First-principles data

compound  symmetry  system  functional  remark  result
OH-terminated amorphous SiO2 (4.1 OH nm⁻²)  -  reaction tBuCOOH → O2CtBu* + H* (by O-H scission, opening one of the surface's Si-O bonds; tBuCOOH = pivalic acid), 1.45 nm² cell  optB88-vdW//r²SCAN+rVV10  not checked against measurements; one patch of a glass that a learned potential made; the slab has a lower form  reaction energy to the adsorbed products relative to the separated reactants (annealed surface) -0.76 eV
F on O's site in amorphous In-Zn oxide (In:Zn = 5:1)  -  at an O site originally bonded to In at 2.04 Å, In at 2.06 Å, In at 2.08 Å  r²SCAN  a learned potential made the glass; not checked against measurements; one site in one model; the ion has left its site, so it's more like an interstitial near a neutral vacancy; in a larger cell the conduction band may take its electrons; a lower form of another sort isn't counted  (-/+) charge transition level below the CBM -0.87 eV
4H-silicon carbide  P6_3mc  yttrium-on-carbon substitution (YC), 4H polytype, quasi-cubic (k) C site, charge +3, Y relaxed off the site, like an interstitial beside a vacancy, no free-carrier scattering, 1e20 defects/cm³, averaged over directions  PBEsol (partly with r²SCAN force constants) + T-matrix and Boltzmann transport  the same calculation in r2SCAN missed its lab check on dopants that give free carriers; the defect's scattering is probably a little low; from a small supercell, whose images affect the defect strongly; sensitive to a small gap between the defect's levels  relative decrease in lattice thermal conductivity κ_L at 300 K 73 %; 300 K thermal resistivity rise due to defects 6.5 m K/kW
gas-phase reaction InEt3 + H2O → InEt2(OH) + C2H6  -  -  transition-state theory on CCSD(T)//PBE0-D3(BJ)  not checked against measurements; the barrier from the reactants' complex may be much higher  lg(k′/s⁻¹) at 200 °C and 100 Pa coreactant partial pressure, pseudo-first-order -2.1; lg(k′/s⁻¹) at 300 °C and 100 Pa coreactant partial pressure, pseudo-first-order -1.3; lg(k′/s⁻¹) at 400 °C and 100 Pa coreactant partial pressure, pseudo-first-order -0.7
the gas-phase dissociation RuMeF2 → RuMeF + F  -  -  ωB97M-V//ωB97X-D3(BJ)  not checked against measurements  bond dissociation energy D_0 4.68 eV
bare Al(111)  -  N atom (bonded to 2 C and Hf; one of 2 alike) of intact adsorbed Hf(NMe2)4, coverage 0.91 per nm²  PBEsol ΔSCF on r²SCAN+rVV10 geometries  its lab check passed, but had no case like this; the hole is probably overscreened in this small cell; a charge-transfer final state, so the main line may lie higher  N 1s core-electron binding energy (CEBE) from E_F on a scale anchored to one measured line 398.77 eV
OsSi (osmium monosilicide)  Pm-3m  randomly distributed Si vacancies, 6.1 per 100 lattice sites, or 12% of the Si sites, atoms at rest, averaged over directions  PBEsol + Kubo-Greenwood  not checked against measurements; spin-orbit coupling, which is left out, would probably raise it  residual resistivity ρ_0 26.5 micro-ohm cm; residual electrical resistivity normalized by defect concentration 4.3 μΩ cm per % of sites
polar Pca2₁ phase of HfO2 with 6.25 cat.% Sc and compensating vacancies on 1.56% of O sites  -  (111) film at 0% biaxial strain, one quasi-random Hf30Sc2O63 cell, single domain, axis 1 the long one and 3 along the polarization as counted from fluorite  r²SCAN+rVV10  not checked against measurements  elastic stiffness constant C44 91 GPa; elastic stiffness constant C55 91 GPa; elastic stiffness constant C66 129 GPa
carbon-doped Si3Ge (P-4m2) containing 7.5×10²⁰ cm⁻³ of substitutional C_Ge (6.25% of that sublattice)  -  ordered alloy, periodic array of neutral dopants, at the undoped r2SCAN lattice  r²SCAN  not checked against measurements  mean linear strain ε_lin if the fixed-cell constraint were released -0.697 %; stress-free strain along c -0.746 %; lattice strain perpendicular to the c axis upon cell relaxation -0.672 %; (Δa/a)/N_dopant -9.25 Å³; calculated energy gap change attributable purely to doping-induced lattice strain -0.043 eV
gaseous WOS  -  name: oxosulfidotungsten  CCSD(T)//ωB97X-D3(BJ)  not checked against measurements; a ground state's spin is unsure  vertical ionisation energy (VIE) 8.24 eV; IP_ad 8.22 eV; VEA 2.12 eV; adiabatic electron affinity 2.25 eV
CoSi2 (cobalt disilicide)  Fm-3m  fluorite-type structure, in uniaxial strain normal to (100), lateral lattice held  r²SCAN  run without spin, though a magnetic state lies lower at the highest stress; past the first instability in r2SCAN  length of the most stretched Si–Si bond at 27% tensile strain 3.374 angstrom; length of the most stretched Si–Si bond at 30% tensile strain 3.453 angstrom; length of the most stretched Si–Si bond at 33% tensile strain 3.533 angstrom; length of the most stretched Si–Si bond at 36% tensile strain 3.613 angstrom; length of the most stretched Si–Si bond at 39% tensile strain 3.692 angstrom; length of the most stretched Si–Si bond at 42% tensile strain 3.772 angstrom
the gas-phase ion-pair formation e⁻ + YCl → Y⁺ + Cl⁻ + e⁻  -  -  CCSD(T)//ωB97X-D3(BJ)  not checked against measurements; a ground state's spin is unsure  thermodynamic threshold (T = 0 K) 7.88 eV
gaseous MoCl3(NCMe)2⁺  -  triplet, cation of: bis(acetonitrile)trichloromolybdenum  PBE0-D3(BJ)//ωB97X-D3(BJ)  the singlet is spin-contaminated, so the true gap is probably about twice this  electronic energy of the singlet state with respect to the triplet state 0.34 eV
non-crystalline In-Ga oxide of metal composition In:Ga = 1:2  -  O atom (bonded to 1 In and 2 Ga; 3.01 Å from the defect) at interstitial H (charge -1; as H on metal; nearest metals Ga at 1.5 Å, Ga at 2.1 Å, In at 2.8 Å, Ga at 2.8 Å and In at 2.9 Å)  LAK on r²SCAN geometries  such values missed their lab check; a learned potential made the glass; usually not the lowest form at this charge  NQCC C_Q for ¹⁷O 4.87 MHz
surface-bound NO on the (111) facet of nickel  -  0.85 nm² cell  rev-vdW-DF2  lies above a mixture of thinner and denser layers in rev-vdW-DF2  work function Φ at 10.6 nm⁻² 6.40 eV; layer-averaged Bader charge of the adsorbates at a surface density of 10.6 nm⁻² -0.45 e
F occupying the oxygen site in amorphous 2:1:1 In-Ga-Zn oxide  -  at an O site originally bonded to Zn at 1.91 Å, Zn at 1.95 Å, In at 2.18 Å, In at 2.28 Å, Fermi level at the conduction band minimum, against ½F2 and ½O2  HSE06 (relaxed in HSE06)  a learned potential made the glass; not checked against measurements; one site in one model  defect formation energy, q = +1 -0.89 eV
amorphous-phase Hf2Si2O5N2  -  reaction Si-O + H2O → Si-OH + H-O of one molecule with one Si-O bond, at one 1.59 Å bond picked as typical, with the attacked Si bonded to 4 O, and the leaving O to 1 Si and 1 Hf at an angle of 129° to the bond  rev-vdW-DF2 on r²SCAN+rVV10 geometries  the same calculation in r2SCAN+rVV10 missed its lab check on reaction energies; a learned potential made the glass; other bonds change too; the search is unsure in glasses with a metal; the attacked bond doesn't fully break  reaction energy ΔE referenced to the isolated molecule and the bare glass, negative if favorable 0.15 eV
vacuum-separated HfO2 (112) slab containing 8 cation planes and constructed from the tetragonal structure (space group P42/nmc)  -  indexed on a 3.6 × 3.6 × 5.2 Å cell, with 3 NH3 taken up on each face per 36 Å² cell  r²SCAN on r²SCAN+rVV10 geometries  not checked against measurements; the film left that phase as it relaxed, and what it became depends on the search; some molecules are loosely bound and turn easily; sensitive to the arrangement of H  magnitude of the vacuum potential step across the slab 0.00 eV
gas-phase reaction MoOCl4 + HOSiH2OSiH2OH → Mo(OSiH2OSiH2OH)(OH)Cl4  -  second reactant: a molecular model of a pair of neighbouring silanols; surface modeled: silica  r²SCAN-D4//ωB97X-D3(BJ) (ωB97X-V for some structures)  not checked against measurements; a proton relay through the neighboring OH wasn't searched, and can be far lower  298 K activation enthalpy for the singlet channel measured from the separated-reactant asymptote 64.2 kJ mol⁻¹
amorphous Si3N4 with 4.3 NH2 and 4.3 NH per nm²  -  etch step (*N)2(*NH)SiF + HF(g) → (*N)2SiF2 + *NH2 (HF breaking the Si-N back bond (to *NH), with a neighbouring group of the surface as the proton's relay), at the Si that starts bonded to F at 1.61, N at 1.70, N at 1.78 and N at 1.82 Å, whose 1.70 Å bond breaks, 1.16 nm² cell  rev-vdW-DF2//r²SCAN+rVV10  not checked against measurements; one patch of a glass that a learned potential made; one site of one small amorphous model; other bonds change too; the surface is metastable, as it has a lower form  reaction energy at the most favourable site found (product relative to separated reactants) 1.08 eV
gaseous ScOBr  -  name: bromooxoscandium  ωB97M-V without VV10//ωB97X-D3(BJ)  not checked against measurements  static isotropic electronic polarizability α_iso 8.12 Å³
fifth transition state in the aqueous cleavage of the Si-N bond of Si(NH2)(OH)2-NH2 (a cluster model of silicon nitride) by OH⁻  -  3 further explicit waters, etchant at 1 mol/L, associative path; at this point: H transfer  B3LYP-D4/C-PCM  -  Si-N bond distance (bond to the leaving group) 2.042 angstrom; magnitude of the imaginary frequency ν‡ 753 1/cm
MoO2Br2* dissociation to MoO2Br* + Br* on CH3/Mo(110) with 7.1 CH3 species/nm²  -  1.12 nm² cell  harmonic transition-state theory on optB88-vdW//rev-vdW-DF2  the same calculation in rev-vdW-DF2 missed its lab check on clean surfaces' barriers; only an estimate, as no saddle converged; may be too fast, as any rise to the separated fragments isn't counted  log10 of the forward rate constant in s⁻¹ at 200 °C 6.8; log10 of the forward rate constant in s⁻¹ at 300 °C 7.8; log10 of the forward rate constant in s⁻¹ at 400 °C 8.5; decadic logarithm of the reactive sticking coefficient at 300 °C in the absence of blocking by the layer 0.0
aqueous conversion of [VO2(H2PO4)(OH)]⁻ (tetrahedral, singlet, ligand bound by 1 phosphoryl O, protonated at phosphoryl O ×2) to [VO2(HPO4)(H2O)]⁻ (trigonal bipyramidal, singlet, ligand bound by 2 phosphoryl O, protonated at phosphoryl O)  -  balanced by liquid water; ligand, in any protonation state: phosphate  r²SCAN-D4/SMD//B3LYP-D4 with no outer waters  not checked against measurements  Gibbs energy change under standard-state conditions at 25 °C 12.3 kJ mol⁻¹
amorphous Al2O3 with 7.2 F per nm²  -  reaction Al* + F* + SiCl4(g) → AlCl* + SiFCl3(g) at a top Al atom (originally bonded to 2 O and 2 F), 1.11 nm² cell  r²SCAN+rVV10  not checked against measurements; one patch of a glass that a learned potential made; the surface is metastable, as it has a lower form  ligand-uptake reaction energy -0.31 eV
perovskite SrTiO3  -  (001) film at -3% biaxial strain, space group I4cm, pseudocubic axes a ≤ b  GGA-PBEsol  the same calculation in r2SCAN+rVV10 missed its lab check; the cell is polar, so this may be a frozen ferroelectric's response; r2SCAN+rVV10 missed a lab check of how strain shifts anatase's soft mode; omits the quantum motion that keeps real SrTiO3 non-polar  soft-mode wavenumber along a 107 1/cm; b-axis soft-mode frequency 107 1/cm; soft-mode wavenumber along c 154 1/cm; soft-mode fraction of the ionic dielectric constant along a 0.14; Δε_soft/ε_ion along b 0.14; soft-mode share of the c-axis lattice permittivity 0.37
SrAu2Al2  P4/nmm  r2SCAN structure  LAK + Boltzmann transport with a constant mean free path  not checked against measurements  relative resistivity change in a transverse magnetic field (orbital effect, averaged over three axes, B times mean free path of 100 T nm) 2.8 %; relative resistivity change in a transverse magnetic field (orbital effect, averaged over three axes, B times mean free path of 1000 T nm) 87 %; orbital Δρ_∥/ρ_0 averaged over three axes at Bℓ = 100 T·nm 1.3 %; orbital Δρ_∥/ρ_0 averaged over three axes at Bℓ = 1000 T·nm 18 %
Ir thermal ALD (Ir(EtCp)(CHD)/purge/O3/purge/H2/purge) on Ir(111)  -  doses: 10 Pa for 2 s then 100 Pa for 10 s then 100 Pa for 10 s, with 5 s purges, chd: 1,3-cyclohexadiene  a mean-field microkinetic model on rev-vdW-DF2 (worse than guessing on published processes)  this model missed its lab check; the model has no sink for the precursor's carbon, so any that stays limits growth; no sign that the precursor is stable; rests on which adsorbates are assumed to crowd each other; the precursor may go on decomposing, so the real window may end far lower; the film may be impure; near this end, etching may be this functional's error  maximum deposition temperature within the ALD window, scanned from 50 to 400 °C 375 °C
sodium- and aluminum-codoped wurtzite ZnO, with 16.7% and 16.7% of cation sites occupied, respectively  -  stress-free, one quasi-random Zn32Na8Al8O48 cell  r²SCAN+rVV10  not checked against measurements  static dielectric tensor component ε_11 = ε_22 at constant strain (3 ∥ c) 8.40; low-frequency dielectric constant for E ∥ c, clamped cell 9.00
gaseous InMe2Cl  -  -  PBE0-D3(BJ)  -  In-C bond length (central atom to ligand) 2.135 angstrom; In-Cl bond length (central atom to ligand) 2.374 angstrom; IAO atomic charge at the In center 1.01 e; q_Bader(In), central atom 1.32 e
substrate-free ZrO2 film 6 cation layers thick, cut parallel to the (001) plane of the monoclinic P21/c crystal  -  with 2 × (O replaced by NH) on each face per 27 Å² cell  HSE06 on r²SCAN+rVV10 geometries  not checked against measurements; sensitive to the arrangement of H; the k-mesh can miss a band edge  ionisation potential averaged over the two faces 6.06 eV; electron affinity E_vac − E_C (avg. of both sides) 1.67 eV; calculated electronic band gap (counting any surface states) 4.40 eV
gas-phase dissociation dmap⁺ (rearranged) → (CH3)2NCH2CHCH3 + O⁺  -  parent molecule: 1-dimethylamino-2-propoxyl radical  ωB97M-V//ωB97X-D3(BJ)  not checked against measurements; unsure, as CCSD(T) disagrees  dissociation energy at 0 K 13.09 eV